Calculated properties

- Ta<sub>2</sub>WSn in Ama2: DFT-HSE06 (remark: doubtful: it includes the strain energy of another functional's geometry) energy of mixing ΔE<sub>mix</sub> (reference states: W<sub>3</sub>Sn and Ta<sub>3</sub>Sn, both in space group Pm-3n) -87.96 meV per atom
- Ta<sub>5</sub>WSn<sub>2</sub> in P-4m2: DFT-HSE06 (remark: doubtful: it includes the strain energy of another functional's geometry) energy of mixing ΔE<sub>mix</sub> (reference states: W<sub>3</sub>Sn and Ta<sub>3</sub>Sn, both in space group Pm-3n) -45.98 meV per atom